First-principles data

HSE06 run on Cr3SbP6O24 [P1, no. 1] finished: computed least direct gap = 1.16 eV, computed band gap with spin-orbit coupling = 1.14 eV
HSE06 run on MgLaCsTe3 [Cmcm, no. 63] finished: computed least direct gap = 2.65 eV, computed band gap with spin-orbit coupling = 2.27 eV, computed least direct gap with spin-orbit coupling = 2.39 eV
GW (G0W0 from r2SCAN) run on Ba2Nb2O7 [C2/m] finished: computed least direct gap = 6.40 eV, quasiparticle weight at valence top = 0.76, quasiparticle weight at conduction bottom = 0.86, computed band gap with spin-orbit coupling = 6.40 eV, computed least direct gap with spin-orbit coupling = 6.40 eV
HSE06 run on Nb2Si2O8(SO4) [Cc] finished: computed least direct gap = 4.88 eV, computed band gap with spin-orbit coupling = 4.81 eV
HSE06 run on NiNa2KO2 [I4/mmm, no. 139] finished: computed least direct gap = 3.00 eV
HSE06 run on Na3PmCl6 [R3] (remark: 4f levels left out) finished: computed least direct gap = 6.61 eV
HSE06 run on TiU4O4Se4 [C2/m, no. 12] finished: computed least direct gap = 0.44 eV
HSE06 run on Na4MnTeO6 [C2] finished: computed least direct gap = 2.73 eV, computed band gap with spin-orbit coupling = 2.67 eV
HSE06 run on Na3Cu(CO3)(PO4) [P21/m] finished: computed least direct gap = 4.12 eV
HSE06 run on YbCa2Se3 [P-3m1, no. 164] finished: computed least direct gap = 1.54 eV, computed band gap with spin-orbit coupling = 0.87 eV, computed least direct gap with spin-orbit coupling = 0.96 eV
HSE06 run on Na2YAcS4 [P2/m] finished: computed least direct gap = 3.41 eV, computed band gap with spin-orbit coupling = 3.27 eV, computed least direct gap with spin-orbit coupling = 3.36 eV
HSE06 run on PuZnRa2O6 [Fm-3m, no. 225] finished: computed least direct gap = 2.68 eV
HSE06 run on Cu2OF2 [Ibam, no. 72] finished: computed least direct gap = 2.65 eV
HSE06 run on CoAm2S2O14Te2 [P-1, no. 2] finished: computed least direct gap = 3.20 eV
HSE06 run on Zn2Ti3O8 [R-3m] finished: computed least direct gap = 3.80 eV, computed band gap with spin-orbit coupling = 3.60 eV
r2SCAN run on IrTiBa4O8 [Cmmm, no. 65] finished: computed least direct gap = 0.21 eV